r²SCAN predicts that substitutional Al on Ru sites at the RuAl(110)/TiN(111) interface (N-terminated TiN) (antisite areal density 1/1.64 nm⁻², 13:21 coincidence-site supercell, twisted by 11.3°, with 1.7% and -1.2% strain on TiN) (remark: not checked against measurements; an idealized interface, with no sites tried inside the TiN; the host has moments that may be an artifact) has a free-surface segregation energy from a substitutional site in bulk RuAl (negative if bound) (antisite atom on the TiN fracture surface) of -1.38 eV.

r²SCAN predicts that Co substituting for Ru at the metastable form of the coincidence interface of RuAl(110) with O-terminated α-quartz SiO2(0001) (one solute per 1.26 nm² of interface, lattice-matched at 10:6 surface cells with a 0° twist, mismatch strain of 1.1% and -1% taken up by SiO2) (remark: not checked against measurements; an idealized interface, with no sites tried inside the SiO2; the partner has distorted; the clean interface may be only metastable; the host has moments that may be an artifact; the interface was relaxed in a higher electronic state; the conductor would break within itself first; the fracture surfaces are metastable; the bare oxygen-rich face may have a lower form) has an E_seg,FS (substitutional site in bulk RuAl, solute on the RuAl fracture surface, negative if favourable) of -0.85 eV.